Crystal; Space group; Theory; Remark; Result
PdZnInGa; I4mm, tetragonal; r²SCAN; -; "unscreened plasma energy of free electrons 7.11 eV; lowest plasmon 12.65 eV; plasmonic quality −ε1/ε2 at 633 nm 0.61; sunlight absorbed by an opaque piece 27 %; daylight through a 10 nm film 21 %; width of hyperbolic range 0.00 eV"
Cs3PrEr2Te6; C2/m, monoclinic; HSE06; 4f levels left out; "calculated least direct gap 2.50 eV; calculated band gap with spin-orbit coupling 1.59 eV; calculated least direct gap with spin-orbit coupling 2.37 eV"
Ca3Fe4Ge4; I-43m, cubic; r²SCAN; -; "largest spin moment within a sphere 2.65 μB; best other order less best altermagnet -70 meV per magnetic atom"
HgCo(SeCN)4; I-4; r²SCAN; -; formation energy 0.2 eV per atom